TiBr4 adsorbed on β-Si3N4(0001) with 6.0 NH2 and 6.0 NH per nm² (coverage 0.67 per nm², intact) was studied in r2SCAN+rVV10, where its d_min(Ti_ads-N_surf) equals 2.10 Å, its d_min(H···Br) for N-H···Br hydrogen bonds donated by the surface equals 2.56 Å and its largest change in Br–Ti bond distance upon adsorption equals 0.154 Å.

the H2O/2OH defect from one additional water molecule in amorphous In-Ga-Zn-O (cation composition 4:1:1) (Fermi level at the conduction band minimum, against water vapour) was studied in DD-PBE0 (remark: a learned potential made the glass; not checked against measurements, and a related check on crystals missed; without dispersion), where its standard deviation over sites beside voids of the formation energy (charge 0, as two hydroxyls) equals 0.44 eV and its standard deviation over sites beside voids of the formation energy (charge 0, as a whole molecule) equals 0.28 eV.

Within RPBE on rescaled rev-vdW-DF2 geometries, interstitial carbon beneath the stepped Ir(211) surface (1.4 × 10¹⁴ C atoms/cm², most stable position down to a depth of 2.15 Å) (remark: the same calculation in rev-vdW-DF2 missed its lab check on pure metals) is found to have an absorption energy (μ_C = E(CH₄) − 2 E(H₂), gas-phase references, exothermic negative) of 2.64 eV and an energy relative to the C adatom of 1.14 eV.

gaseous MgFCl (name: chlorofluoromagnesium) was studied in ωB97M-V//ωB97X-D3(BJ), where its cation relaxation energy (E_relaxed − E_neutral geometry) equals -0.34 eV and its energy change on structural relaxation of the anion after vertical electron attachment equals -0.41 eV.

The reaction Zr* + 4 Hacac(g) → Zr vacancy holding 4 H + Zr(acac)4(g) at a top Zr atom (originally bonded to 6 O) on clean m-ZrO₂(-111) (A = 1.33 nm² per surface cell) was studied in HSE06-D3(BJ)//r2SCAN+rVV10 (remark: r2SCAN+rVV10 missed its lab check on which materials etch), where its overall reaction energy, normalised to the number of atoms removed equals -1.87 eV.

Within PBE0-D3(BJ)//ωB97X-D3(BJ), gaseous TaH2F (name: fluorodihydridotantalum) (remark: the singlet is spin-contaminated, so the true gap is probably about twice this) is found to have a singlet–triplet splitting ΔEST (singlet minus triplet, no ZPE) of 0.26 eV.

Within r²SCAN, a Zn atom (neighbours O at 1.89, 1.91, 1.99 and 2.05 Å; nearest metal Zn at 2.85 Å; 6.27 Å from the defect) at an O vacancy holding one H (charge 0; as H on metal; the missing O was bonded to 1 Ga and 3 Zn; nearest metals Ga at 1.7 Å, Zn at 2.2 Å, Zn at 2.3 Å, Zn at 2.7 Å and Zn at 3.3 Å) in amorphous Ga-Zn oxide (Ga:Zn = 1:5) (remark: not checked against measurements; a learned potential made the glass; it may ionize in a larger cell; the isotropic part lacks core polarization; this form is never the stable one in HSE06) is found to have a Fermi contact term a_iso for ⁶⁷Zn of 14.1 MHz, a smallest-magnitude principal component of the zinc-67 hyperfine interaction of 13.1 MHz, an intermediate-magnitude principal value of the ⁶⁷Zn hyperfine tensor of 13.5 MHz and a largest-magnitude ⁶⁷Zn A-tensor principal component of 15.7 MHz.

A surface Mo atom (bonded to 10 Mo, and to 2 O of the adsorbate; 0.1 Å above the adsorbate-free surface's top heavy atom; one of 2 alike) beside reacted RuO4 (split into ORu (on Mo) and 3 × O (on Mo)) on clean Mo(110) surface (areal coverage of 0.89 per square nanometer) was studied in r2SCAN ΔSCF on r2SCAN+rVV10 geometries (remark: its lab check passed, but had no case like this; other products may be lower), where its EB(Mo 3d5/2) (EF = 0, calibrated to one experimental line) equals 228.16 eV, its XPS chemical shift of Mo 3d5/2 from the substrate component equals 0.26 eV, its ΔBE_initial(Mo 3d5/2) vs. substrate peak equals 0.39 eV and its final-state contribution to the Mo 3d5/2 core-level shift relative to the substrate peak equals -0.13 eV.

Within rev-vdW-DF2//r2SCAN+rVV10, the reaction O-H* + MoOCl4 → O-MoCl4(OH)* on a-Si₂N₂O with mixed termination (1.7 NH₂ + 3.4 OH + 3.4 NH per nm²) (slab cell with a surface area of 1.18 nm²) (remark: r2SCAN+rVV10 missed its lab check on barriers; a higher saddle may lie on the way; its edge-sharing tetrahedra may be unusually reactive; one patch of a glass that a learned potential made; the slab has a lower form) is found to have an Ea from the adsorbed state of 0.63 eV and an ETS relative to the separated reactants of -0.34 eV.

Within PBEsol + Landauer transport, the antiphase boundary on (1 1 0) with displacement vector 1/2[1 -1 0] in L12 Al3Sc (remark: the same calculation in r2SCAN missed its lab check on pure metals' clean boundaries) is found to have a specific resistance of 1.45 fΩ m², a mean reflection coefficient for electrons of 45.5 % and a Landauer conductance per unit area of 0.3136 ×10¹⁵ S/m².

The band of the torsion of NH2 bonded to Al (mixed with the rock of NH2 bonded to Al; wag of NH2 bonded to Al; one mode per cell) on NH₂/H-terminated AlN(10-10) (one NH₂ on each surface Al, one H on each surface N) (A_cell = 0.9 nm²) was studied in r2SCAN+rVV10, where its portion of the band attributable to the stated motion equals 34 %.

a free pair of neutral yttrium and tungsten atoms (lowest-energy electronic solution found, vs. two non-interacting atoms) was studied in scalar-relativistic CCSD(T) (remark: not checked against measurements; lacks spin-orbit coupling, which matters here), where its pair potential V(r) at r = 1.8 Å equals 2.315 eV.

the reaction Rh(acac)(cod)* → Rh(CH3C(O)CHC(CH2)O)(cod)* + H* on Rh(111) precovered with 3.8 NH per nm² (1.57 nm² cell, acac: acetylacetonate, cod: 1,5-cyclooctadiene) was studied in harmonic transition-state theory on r2SCAN+rVV10//rev-vdW-DF2 (remark: the same calculation in rev-vdW-DF2 missed its lab check on clean surfaces' barriers; the barrier may be too high, as the path starts above the reactants' lowest state; the slab's lower magnetic state isn't used; may be too fast, as any rise to the separated fragments isn't counted), where its decadic logarithm of the forward rate coefficient in s⁻¹ at 200 °C equals 7.3, its decadic logarithm of the forward rate coefficient in s⁻¹ at 300 °C equals 8.3 and its decadic logarithm of the forward rate coefficient in s⁻¹ at 400 °C equals 9.0.

Pca21-phase Hf₀.₅Zr₀.₅O₂ with Mo on 12.5% and vacancies on 6.25% of the cation sites, the vacancies compensating the dopant charge (mechanically free, single Zr₁₄Hf₁₂Mo₄O₆₄ SQS, monodomain, long axis as 1, polarization as 3, sign of P taken from the fluorite reference) was studied in LDA (remark: not checked against measurements; uncertain, as one strain is very soft; functionals disagree widely), where its d33 equals -9.2 pm/V.

gaseous Ir(allyl)2 (name: bis(allyl)iridium) was studied in ωB97X-D3(BJ), where its E_ZPE equals 3.890 eV.

hydroxylated MgO(111), with 13.1 bridging OH per nm², after replacing 6.6 OH per nm² by Cl (0.92 nm² cell) was studied in r2SCAN+rVV10, where its number of broken back bonds per cell equals 0.0.

Within optB88-vdW//r2SCAN+rVV10, the reaction OH* + MeSH → SMe* + H2O (MeSH = methanethiol) on amorphous HfO₂ with 6.7 OH/nm² (slab cell with a surface area of 1.19 nm²) (remark: r2SCAN+rVV10 missed its lab check on barriers; an unconfirmed saddle; one patch of a glass that a learned potential made; the saddle may be that of another motion) is found to have an Ea from the adsorbed state of 0.49 eV and an ETS relative to the separated reactants of -0.39 eV.

(W, N) co-doped anatase TiO₂ (1 W_Ti + 2 N_O in 8 f.u.) (lowest-energy ordering found, stress-free Cm structure, ideal anatase setting with a ≤ b, clamped single-domain response at 0 K) was studied in r2SCAN+rVV10 with PBEsol's Born charges and ε∞ (remark: this method missed its lab check), where its smallest principal static dielectric constant εs,min equals 26.4, its middle principal value of the diagonalised static permittivity tensor equals 50.8 and its largest eigenvalue of the static dielectric tensor equals 57.6.

Within r2SCAN+rVV10, GaN in the NaCl (B1) structure containing 12.5% zinc and 12.5% zirconium on the metal sites (stress-free, Ga₃₆Zn₆Zr₆N₄₈ SQS supercell, one configuration) (remark: not checked against measurements) is found to have a lattice parameter a of 4.289 Å.

Within ωB97M-V//ωB97X-D3(BJ), the gas-phase ion-pair formation e⁻ + n-C6H14 → CH3CH2CHCH2CH2CH3⁺ + H⁻ + e⁻ (parent molecule: hexane) (remark: not checked against measurements) is found to have a 0 K thermochemical limit for the reaction of 10.26 eV.

The reaction [C2H3O2]* + MoO2Br2 → Br* + [C2H3O2]MoO2Br at a full inhibitor layer of acetic acid (bound by AcOH + OH* → C2H3O2* + H2O; 3.4 per nm²) on amorphous SiO₂ with 4.1 OH/nm² (slab cell with a surface area of 1.45 nm²) was studied in rev-vdW-DF2//r2SCAN+rVV10 (remark: not checked against measurements; one patch of a glass that a learned potential made; the by-product is still bonded; the slab has a lower form), where its reaction energy ΔEr from isolated reactants to the intermediate before by-product release equals 0.65 eV.

substitutional N at the O site in a-InGaZnO with In:Ga:Zn = 1:1:2 (where the removed O had bonds to In (2.04 and 2.17 Å) and Zn (2.07 and 2.10 Å)) was studied in HISS (remark: a learned potential made the glass; not checked against measurements, and a related check on crystals missed; one site in one model), where its (-1/+1) charge transition level below the CBM equals 1.33 eV and its (-1/+1) charge transition level above the VBM equals 2.09 eV.

Within DD-r2SCAN, a Mg-on-Sn substitution (MgSn) in rutile O₂Sn [P4₂/mnm, no. 136] (global-minimum configuration found for each charge state) (remark: not checked against measurements) is found to have a relaxation volume in charge state -1 with the Fermi level at the valence band maximum of 1.9 Å^3 and a relaxation volume for q = -1, EF at the CBM of -6.7 Å^3.

Within ωB97M-V//ωB97X-D3(BJ), gaseous AlMe(hfac) (name: (hexafluoroacetylacetonato)(methyl)aluminium) (remark: a ground state's spin is unsure) is found to have a carbon 2p content of the orbital containing the added electron in the relaxed negative ion of 72 %, an oxygen 2p content of the orbital containing the added electron in the relaxed negative ion of 16 %, a fluorine 2p content of the orbital containing the added electron in the relaxed negative ion of 6 %, a proportion of the added electron's orbital lying outside the occupied shells of the free atoms at the optimized anion geometry of 4 % and a r.m.s. radius of the attached electron's orbital in the geometry-optimised anion of 2.0 Å.

Within r2SCAN with HSE06 band edges, a substitutional Ca atom (CaC) in diamond (C) is found to have a ZPL (e⁻ capture at q = 0) of 2.78 eV, a lattice relaxation energy for electron capture by the 0 charge state of 0.29 eV, an average phonon energy ⟨ħω⟩ for electron trapping at a defect of charge 0 of 94 meV, a lower bound on the Huang–Rhys factor S for electron capture in charge state 0 of 3.1, a classical energy barrier to non-radiative electron capture by the defect in charge state 0 of 5.38 eV and a PL band width W(300 K) for electron capture by the 0 state of 0.40 eV.

Within r²SCAN, interstitial N in 4H-SiC [P63mc] (net spin 0 μB at charge +1 and 1 μB at charge 0) (remark: such values missed their lab check) is found to have a PL band width W(0 K) for electron capture by the +1 state of 0.45 eV.

Within r2SCAN on r2SCAN+rVV10 geometries, reacted SF6 (split into F3S (on Si) and 3 × F (on Ti)) on pristine C54 TiSi₂(001) (areal coverage of 0.64 per square nanometer) (remark: the thin slab distorts; the surface is metastable, as it has a lower form; other products may be lower) is found to have a work function of the adsorbate-covered surface of 5.07 eV.

Interstitial Fe in AlSb [F-43m] was studied in HSE06, where its distance between Fe and its nearest neighbor Al in the +1 charge state equals 2.69 Å and its distance between Fe and its nearest neighbor Al in the 0 charge state equals 2.63 Å.

The band of the rock of SiH3 bonded to Ge (2 modes per cell) at the reacting site after the step SiH4(g) → SiH3* + H* (at the two atoms of one dimer (bare Ge and bare Ge)) on (001) face of silicon (2×1 structure, rest of the surface covered with H) (A_cell = 2.4 nm²) was studied in rev-vdW-DF2 (remark: the product may have lower forms), where its harmonic vibrational frequency (intensity-weighted average) equals 487 cm⁻¹.

Tetrakis(dimethylamido)hafnium adsorbed on a full inhibitor layer of p-toluidine (bound by toluidine → C7H8N* + ½ H2; 2.0 per nm²), less one molecule per cell, on bare W(110) (1.48 nm² cell, gas at 10 Pa) was studied in transition-state theory on optB88-vdW//r2SCAN+rVV10 (remark: not checked against measurements; with estimated vibrations), where its log10(equilibrium coverage) of the molecularly adsorbed species at 250 °C, as a fraction of sites and with reactions neglected equals -10.5.

An O atom (bonded to 3 In and 1 Zn; 3.50 Å from the defect) at an O vacancy (charge 0; the missing O was bonded to 3 In and 1 Zn; nearest metals Zn at 1.8 Å, In at 2.0 Å, In at 2.5 Å, In at 2.7 Å and Zn at 2.8 Å) in amorphous indium-zinc oxide (1:1 In:Zn) was studied in LAK on r2SCAN geometries (remark: such values missed their lab check; a learned potential made the glass), where its ¹⁷O quadrupole coupling constant (C_Q) equals -3.46 MHz.

Within rev-vdW-DF2, RhH(PF₃)₃ on Si-terminated RhSi(011) (MnP prototype, axes b < a < c) (remark: this method missed its lab check) is found to have an E_form using solid Rh and HF, PH₃ and H₂ gases as references of -7.87 eV.